Computed values

An O vacancy (charge 0; 2.5 Å into the amorphous HfO2 from the interface at the Ga face (0001) of GaN; nearest its centre are O at 0.8 Å, Hf at 1.9 Å and O at 2.2 Å) in a stack of HfO2/GaN(0001) was studied in PBEsol on HSE06 geometries (remark: atoms' shifts narrowly missed their lab check; one small model of the interface; atoms move off their sites), where its defect-induced O 1s BE shift in the initial-state approximation (one atom, 0.8 Å from the defect center) equals -0.77 eV, its defect-induced Hf 4f BE shift in the initial-state approximation (one atom, 1.9 Å from the defect center) equals -0.04 eV, its defect-induced chemical shift of the oxygen 1s binding energy (initial state, one atom, lower-valued of 2 environments at 2.2 Å from the defect centre) equals 0.11 eV, its initial-state O 1s core-level shift (CLS) in binding energy due to the defect for a single atom at 2.2 Å from its centre (higher in value of 2 inequivalent sites there) equals 0.33 eV, its defect-induced O 1s BE shift in the initial-state approximation (one atom, 2.5 Å from the defect center) equals 0.11 eV and its defect-induced chemical shift of the hafnium 4f binding energy (initial state, one atom, lower-valued of 2 environments at 2.6 Å from the defect centre) equals -0.33 eV.

Within transition-state theory on PBEsol with r2SCAN+rVV10's prefactor, an adsorbed Co monomer on compressively strained Cu(110) (1.5%, biaxial) (remark: not checked against measurements) is found to have a hopping rate per path in the second easiest direction at 25 °C of 1.3e-16 s⁻¹, a hopping rate per path in the second easiest direction at 100 °C of 7.1e-11 s⁻¹, a hopping rate per path in the second easiest direction at 250 °C of 0.00025 s⁻¹ and a hopping rate per path in the second easiest direction at 400 °C of 1.0 s⁻¹.

An S atom (bonded to H and C, and to Zn of the surface; donating an H bond to O) of intact adsorbed EtSH on hydroxylated wurtzite ZnO(0001) surface with 5.6 OH per nm² in bridge sites (adsorbate coverage of 0.92 per nm²) was studied in HSE06 ΔSCF on r2SCAN+rVV10 geometries (remark: not checked against measurements; the slab has an unscreened polarization field; at best metastable, as a reacted form is lower; a bond of the surface opens), where its binding-energy shift ΔEb of the S 2p3/2 photoelectron peak from that of S bound to H and C in gas-phase EtSH equals -1.80 eV.

Ni (Fm-3m) (in shear on (111) along [-1-12], other stresses relaxed) was studied in RPBE (remark: the same calculation in PBEsol missed its lab check; in PBEsol an instability sets in before the peak), where its ideal shear strength τ_max (first peak of true stress vs. strain) equals 15.2 GPa.

Ir on In's site in InAl3P4 (P-43m) (an ordered alloy, with the pure elements as reservoirs) was studied in r2SCAN with HSE06 band edges (remark: not checked against measurements), where its formation energy (EF = Eg/2) equals 2.04 eV and its ground-state defect charge for EF − EV = Eg/2 equals 0.00 e.

the reaction Ir(C2H4)2(Cp)* → Ir(C2H4)2* + (Cp)* on Ir(100) was studied in r2SCAN+rVV10//rev-vdW-DF2 (remark: the same calculation in rev-vdW-DF2 missed its lab check; DFT didn't follow the whole path), where its activation energy (Ea) relative to the adsorbed reactant state equals 0.20 eV and its energy of the activated complex relative to the reactant in the gas phase equals -1.80 eV.

Within r2SCAN+rVV10, a surface Ta atom (bonded to 5 N and H; 0.7 Å below the adsorbate-free surface's top heavy atom) beside intact adsorbed Sn(NMe2)4 on distorted cubic TaN(100) without adsorbates (adsorbate coverage of 0.65 per nm²) (remark: the thin slab distorts; the surface is metastable, as it has a lower form; at best metastable, as a reacted form is lower) is found to have a shortest Ta–N bond of 2.16 Å, a distance from Ta to its farthest bonded N neighbor of 2.35 Å and a Ta–H bond length of 2.25 Å.

The reaction Al* + 3 F* + 3 H2O(g) → Al vacancy + Al(OH)3(g) + 3 HF(g) at a top Al atom (originally bonded to 6 F) on α-AlF3(01-12) at its sixfold site (1.92 nm² cell) was studied in ωB97M-V//r2SCAN+rVV10 (remark: r2SCAN+rVV10 missed its lab check on which materials etch), where its ΔE_rxn per atom removed (overall reaction) equals 6.92 eV.

Within HSE06, an O-vacancy–2H complex near the interface of an orthorhombic HfO2(100) layer on amorphous SiO2 (within orthorhombic-phase HfO2 at a distance of 0.7 Å from interface 1) (remark: one site in one model; a lower state of another sort isn't counted; not checked against measurements) is found to have a reaction energy for defect passivation by H2 molecules (negative for exothermic), Fermi level at gap centre of orthorhombic-phase HfO2 of -0.74 eV.

a single Co atom adsorbed on Ta(110) with 1/4 of the top-layer Ta atoms replaced by Co was studied in PBEsol (remark: the same calculation in r2SCAN+rVV10 missed its lab check on metal adatoms; it's partly embedded in the top layer; functionals disagree on its spin; the added element's arrangement is assumed), where its Ead, free-atom reference (negative for exothermic adsorption) equals -5.833 eV.

An O atom (bonded to 1 In and 2 Ga; 3.93 Å from the defect) at an O vacancy with one H 6.0 Å away (charge -1; as H on metal; the missing O was bonded to 1 In and 2 Ga; the metals nearest to the vacant site are In at 2.0 Å, Zn at 2.3 Å, Ga at 2.5 Å, Ga at 3.0 Å and In at 3.1 Å) in amorphous phase of In-Ga-Zn-O with 2:3:1 cation stoichiometry was studied in r2SCAN (remark: not checked against measurements; a learned potential made the glass; it may ionize in a larger cell; metals trap two of the electrons, and in HSE06 such forms are almost never as stable as charge +1; without the cell's charged background, about 0.2 eV higher per unit of positive charge; with the core hole its sign may differ), where its O 1s binding energy shift without final-state effects, relative to the O average in the defect-free film equals -0.01 eV and its O 1s binding energy shift without final-state effects, relative to the same atom in the absence of the defect equals 0.27 eV.

Within optB88-vdW on rev-vdW-DF2 geometries, an ordered monolayer of the carboxylic acid C12H22O2 (R-COOH → RCOO* + ½ H2, R = undec-10-enyl) on clean W(110) single-crystal surface (3.54 × 10¹⁴ molecules/cm², 1 per cell) (remark: not checked against measurements; noisy by about 0.05 eV) is found to have a φ (uncoated substrate) of 5.06 eV.

Within r2SCAN+rVV10, the etch step CCl4(g) → CCl3 (on 2 Mo) + Cl (on 2 Mo), where the CCl3 is held only through its Cl, with no bond from its C to the surface (CCl4 breaking its C-Cl bond) on bare β-Mo2N(001) (1.44 nm² cell) (remark: not checked against measurements; no saddle was found; r2SCAN+rVV10's magnetism here may be an artefact; the surface is metastable, as it has a lower form) is found to have an Ea from the initial state of the path of 0.00 eV.

Within r2SCAN+rVV10, monoclinic (P21/c) Hf0.5Zr0.5O2 with Al on 6.25% of the cation sites and H on 3.12% of the anion sites (stress-free, one quasi-random Hf15Zr15Al2O62H2 cell) is found to have a mean static k value at fixed strain of 17.9, a smallest principal component of the clamped static dielectric tensor of 15.0, an intermediate principal low-frequency dielectric constant at constant strain, ionic plus electronic of 18.5 and a greatest principal value of the static relative permittivity tensor at zero strain change of 20.3.

A fluorine-for-oxygen substitution in θ-Al2O3 (C2/m, no. 12) (O site with 3 Al ligands, mean bond length 1.79 Å, net spin moment 1 μB when the charge is 0 and 0 μB when it is -1, metastable geometry at charge -1) was studied in HISS (remark: one charge is never the lowest (negative U); such values missed their lab check), where its vertical optical transition energy for electron ionization at q = -1 equals 3.19 eV and its photon energy of vertical emission on hole capture at charge -1, if radiative equals 4.64 eV.

the SiCl4* → SiCl3* + Cl* step on CsCl-type RuSi(110) with Ru/Si termination and 16.5 Ru atoms nm⁻² of precoverage (lateral cell area: 0.97 nm²) was studied in rev-vdW-DF2 (remark: the program warned about an electronic state; the saddle is mainly another motion than the bond's breaking; DFT didn't follow the whole path; further bonds break past the saddle), where its breaking Cl-Si bond distance at the TS equals 2.08 Å, its abs(ν_imag) at the TS, rigid slab equals 85 1/cm, its net charge on the adsorbate at the saddle point (Bader partitioning) equals -0.04 e and its ΔE_ZPE‡ for the forward reaction equals -0.01 eV.